DFT results

Mg₂STe in P3m1, no. 156
functional: DFT (r2SCAN)
a-axis lattice constant: 4.291 Å
c-axis lattice parameter: 6.982 Å
theoretical density: 3.106 g cm⁻³
mean nearest-neighbour (NN) spacing: 2.540 Å
average bond length from Mg to its 4 closest atoms: 2.633 Å

wolframite-type ScTaO4 in P2/c
functional: DFT (PBEsol)
a-axis lattice constant: 4.804 Å
unit-cell parameter b: 5.679 Å
c-axis lattice parameter: 5.104 Å
theoretical density: 6.917 g cm⁻³
mean nearest-neighbour (NN) spacing: 1.955 Å
conventional unit-cell parameter β: 91.43 deg

MgZn2O3 in Pmm2
functional: DFT (r2SCAN)
a-axis lattice constant: 3.232 Å
unit-cell parameter b: 9.681 Å
c-axis lattice parameter: 4.526 Å

hexagonal gallium monotelluride
functional: PBE+D3(BJ)
a-axis lattice constant: 4.075 Å
c-axis lattice parameter: 16.65 Å
theoretical density: 5.475 g cm⁻³
mean nearest-neighbour (NN) spacing: 2.560 Å
average layer-to-layer distance: 8.323 Å
measured: a = 4.06, c = 16.96 Å (GaS type); GaTe (monoclinic, C2/m): density = 5.44 g/cm³

Ge2SiC in R3m, Sb substituting for Si, 1 in 7
functional: DFT (LDA)
a-axis lattice constant: 3.575 Å
c-axis lattice parameter: 17.75 Å
avg. dopant–NN distance: 2.150 Å
atomic volume change ΔΩ/Ω_0: 3.198 %

Sn₅Ge in P1, no. 1
functional: DFT (PBEsol)
a-axis lattice constant: 4.531 Å
unit-cell parameter b: 7.848 Å
c-axis lattice parameter: 11.96 Å

Be₂Mn in P6₃/mmc, no. 194
functional: DFT (PBEsol)
a-axis lattice constant: 4.126 Å
c-axis lattice parameter: 6.719 Å
measured: a = 4.239, c = 6.924 Å (hexagonal)

Ta₃VO₁₀ in Pm, no. 6, O-site N (site 2 of 10), N doping level: 5%
functional: DFT (r2SCAN)
a-axis lattice constant: 3.885 Å
unit-cell parameter b: 3.808 Å
c-axis lattice parameter: 12.75 Å
mean dopant-site bond length (CN = 3): 2.071 Å
atomic volume change ΔΩ/Ω_0: 0.445 %

CsCl-type YRh
functional: DFT (r2SCAN)
a-axis lattice constant: 3.415 Å
measured: a = 3.41 Å (CsCl type, 298 K)

L10 NiFe in P4/mmm, no. 123
functional: DFT (PBEsol)
a-axis lattice constant: 2.467 Å
c-axis lattice parameter: 3.534 Å
measured: a = 2.533, c = 3.582 Å (tetrataenite, tetraauricupride type, primitive tetragonal cell, Z=1)

SrTl in P4/mmm, no. 123, +2.4% biaxial strain in the (001) plane
functional: DFT (PBEsol)
a-axis lattice constant: 4.121 Å
c-axis lattice parameter: 3.893 Å

Cd₂SSe in P3m1, no. 156, -2.4% biaxial strain in the (0001) plane
functional: DFT (PBE)
a-axis lattice constant: 4.188 Å
c-axis lattice parameter: 7.150 Å

GST-124 in R3m, no. 160
functional: rVV10
a-axis lattice constant: 4.353 Å
c-axis lattice parameter: 41.96 Å
theoretical density: 5.981 g cm⁻³
mean nearest-neighbour (NN) spacing: 3.028 Å
average layer-to-layer distance: 13.99 Å
measured: GeSb2Te4 (stable, layered, R-3m): density = 6.467 g/cm³ (calculated from lattice parameters)

Ge3Si3N8 in Imm2
functional: DFT (PBE)
a-axis lattice constant: 5.680 Å
unit-cell parameter b: 5.705 Å
c-axis lattice parameter: 8.053 Å

CuAl3 in C2/m, Ga substituting for Al (next to 8 Al and 4 Cu), 3.33% Ga
functional: DFT (PBEsol)
a-axis lattice constant: 9.078 Å
unit-cell parameter b: 2.784 Å
c-axis lattice parameter: 4.761 Å
mean dopant-site bond length (CN = 12): 2.787 Å
atomic volume change ΔΩ/Ω_0: -0.051 %

alpha-tin(II) oxide in P4/nmm, no. 129, Sn-site Bi, 1 in every 16 substituted
functional: r2SCAN+D3(BJ)
a-axis lattice constant: 3.798 Å
c-axis lattice parameter: 4.690 Å
mean dopant-site bond length (CN = 4): 2.253 Å
atomic volume change ΔΩ/Ω_0: -1.663 %